At the r2SCAN+rVV10 level, the reaction O-H* + Ir(MeCp)(chd) → O-Ir(chd)* + MeCpH (first ligand exchange; chd = 1,3-cyclohexadiene) on α-cristobalite SiO₂(101) with 4.9 Q3 silanols (single Si-OH) per nm² (1.63 nm² cell) shows a ZPE correction to the activation barrier, relative to the adsorbed state of -0.07 eV, a ZPE correction to the apparent activation barrier, measured from the separated reactants of -0.07 eV, a ZPE contribution to the adsorption energy of the precursor state before reaction of 0.00 eV and a ZPE contribution to the overall reaction energy, with reactants and products both at infinite separation of -0.06 eV.
According to r2SCAN+rVV10, the etch step (*Si)SiBr3 + Br(g) → *Si• + SiBr4(g) (Br• breaking the last Si-Si back bond) on Si(111), with one H on each top Si atom (1.15 nm² cell) (remark: its electronic state is in doubt) has a ZPE correction to the activation energy from the adsorbed state of -0.01 eV.
According to r2SCAN+rVV10, the reaction GeH4(g) → GeH3* + H* (dissociative adsorption) at the two atoms of one dimer (bare Ge and bare Ge) on clean Si(001)-(2×1) capped with a single atomic layer of Ge (2.36 nm² cell) has a ZPE correction to the activation barrier, relative to the adsorbed state of -0.04 eV, a ZPE correction to the apparent activation barrier, measured from the separated reactants of -0.02 eV, a ZPE contribution to the adsorption energy of the precursor state before reaction of 0.02 eV and a ZPE correction to the reaction energy, separated reactants → product of 0.04 eV.
At the r2SCAN+rVV10 level, the reaction GeH4(g) → GeH3* + H* (dissociative adsorption) at the two atoms of one dimer (bare Si and bare Si) on clean Si(001)-2×1 with a single C atom at the nearest non-bonded equivalent surface site (2.36 nm² cell) shows a ZPE correction to the activation barrier, relative to the adsorbed state of -0.02 eV, a ZPE correction to the apparent activation barrier, measured from the separated reactants of 0.00 eV, a ZPE contribution to the adsorption energy of the precursor state before reaction of 0.03 eV and a ZPE correction to the reaction energy, separated reactants → product of 0.06 eV.
According to r2SCAN+rVV10, the etch step (*Ge)(*GeH)2GeH + HF(g) + H2O(g) → (*Ge)(*GeH)GeHF + *GeH2 + H2O(g) (HF breaking the Ge-Ge chain bond, with H2O as the proton's relay) on Ge(110), with one H on each top Ge atom (1.36 nm² cell) has a zero-point energy correction to the barrier relative to the adsorbed reactant of -0.05 eV, a change in zero-point energy from the separated reactants to the transition state of 0.09 eV, a zero-point energy correction to the co-adsorption energy of the two reactant molecules of 0.14 eV and a zero-point vibrational energy (ZPVE) correction to the reaction energy, with reactants and products at infinite separation of 0.02 eV.
According to r2SCAN+rVV10, the etch step (*N)3SiF + HF(g) + H2O(g) → (*N)2SiF2 + *NH + H2O(g) (HF breaking the Si-N back bond, with H2O as the proton's relay) on amorphous Si3N4 with 4.3 NH2 and 4.3 NH per nm² (at the Si that starts bonded to F at 1.61, N at 1.74, N at 1.74 and N at 1.75 Å, whose 1.74 Å bond breaks, 1.16 nm² cell) (remark: one patch of a glass that a learned potential made; one site of one small amorphous model; the surface is metastable, as it has a lower form) has a zero-point energy correction to the barrier relative to the adsorbed reactant of -0.01 eV, a change in zero-point energy from the separated reactants to the transition state of 0.18 eV and a zero-point energy correction to the co-adsorption energy of the two reactant molecules of 0.19 eV.
At the r2SCAN+rVV10 level, the reaction NH2* + H* → NH3(g) (recombinative desorption) at an adatom and the nearest rest atom (N-H and Al-NH2) on otherwise H-covered AlN(0001)-2×2 with N adatoms (1.00 nm² cell) shows a zero-point correction to the activation barrier of -0.09 eV and a zero-point correction to the reaction energy (to the separated products) of -0.05 eV.
According to r2SCAN+rVV10, the reaction H2(g) → H* + H* (dissociative adsorption) at the two atoms of one dimer (bare As and bare As) on adsorbate-free c(4×4)β GaAs(001) (the dimer is the middle one of its block, 1.28 nm² cell) has a ZPE correction to the activation barrier, relative to the adsorbed state of -0.03 eV, a ZPE correction to the apparent activation barrier, measured from the separated reactants of 0.02 eV and a ZPE contribution to the adsorption energy of the precursor state before reaction of 0.05 eV.
According to r2SCAN+rVV10, the reaction H* + H* → H2(g) (recombinative desorption) at the two atoms of one dimer (Si-H and Si-H) on H-terminated Si(001)-(2×1) with one As atom in the nearest equivalent surface site not bonded to the reaction site (no H on As, 2.36 nm² cell) has a zero-point vibrational energy correction to the barrier height of -0.09 eV and a ΔZPE of reaction (to separated products) of -0.16 eV.
At the r2SCAN+rVV10 level, the etch step *ReF3 + *F → ReF4(g) (the Re is an adatom, and takes F from the terrace) on Re(0001) with 1.0 F per nm² on its terrace (1.05 nm² cell) shows a ΔE_ZPE for the activation barrier of -0.01 eV.
At the r2SCAN+rVV10 level, the etch step CHF3(g) → CHF2 (near the surface, with no covalent bond to it) + F (on 1 Ni) (CHF3 breaking its C-F bond) on bare (100) facet of NiO (1.38 nm² cell) (remark: its electronic state is in doubt; no Hubbard U) shows a ZPE correction to the activation energy from the adsorbed state of -0.16 eV, a zero-point vibrational energy correction to the TS energy, with separated reactants as the zero of energy of -0.14 eV and a ZPE correction to the reaction energy (separated reactants → product) of -0.10 eV.
According to r2SCAN+rVV10, the reaction RuCp2 → Ru(C5H5)* + C5H5* (dissociative adsorption) on clean (0001) surface of Ru (1.01 nm² cell) (remark: crowded by its periodic images; the saddle covers only a later part of the step; the saddle may be that of another motion) has a ZPE(TS) − ZPE(initial state of the path) of -0.03 eV and a ZPE correction to the apparent activation barrier, measured from the separated reactants of -0.15 eV.